compound  symmetry  theory  result  measured
BiAuO$_{2}$  P2$_{1}$/m  r2SCAN meta-GGA  mass density 10.37 g/cm³; atomization energy per atom 3.66 eV/atom  -
Ba$_{2}$CoO$_{4}$  Pnma  r2SCAN meta-GGA  mass density 5.62 g/cm³; E$_{hull}$ (compound itself excluded from the hull) -11 meV/atom; atomization energy per atom 5.17 eV/atom  -
K4Si23  Pm-3n  r2SCAN meta-GGA  mass density 2.44 g/cm³; E$_{hull}$ (compound itself excluded from the hull) 11 meV/atom; atomization energy per atom 4.13 eV/atom; N(E$_{F}$) 0.37 per eV per atom  density 2.39 g/cm³ (single crystal, directly measured, not X-ray density)
Ca3La2Sb3O14  C2/m  r2SCAN meta-GGA  mass density 5.44 g/cm³; E$_{hull}$ (compound itself excluded from the hull) 47 meV/atom; atomization energy per atom 5.39 eV/atom; N(E$_{F}$) 0.29 per eV per atom  -
ordered PbZr$_{0.5}$Ti$_{0.5}$O$_{3}$  P4mm  r2SCAN meta-GGA  mass density 7.82 g/cm³; E$_{hull}$ (compound itself excluded from the hull) 21 meV/atom; atomization energy per atom 5.93 eV/atom  -
Ca$_{2}$ScO$_{3}$  P$\bar{3}$m1  vdW-DF-cx  mass density 3.85 g/cm³; E$_{hull}$ (compound itself excluded from the hull) 35 meV/atom; N(E$_{F}$) 0.21 per eV per atom  -
Ba$_{2}$InO$_{4}$  I4/mmm  r²SCAN+rVV10  mass density 6.43 g/cm³; E$_{hull}$ (compound itself excluded from the hull) 60 meV/atom; atomization energy per atom 5.00 eV/atom; N(E$_{F}$) 0.34 per eV per atom  -
ilmenite CoTiO$_{3}$  -  r2SCAN meta-GGA  mass density 5.04 g/cm³; E$_{hull}$ (compound itself excluded from the hull) 8 meV/atom; atomization energy per atom 6.05 eV/atom  density 5 g/cm³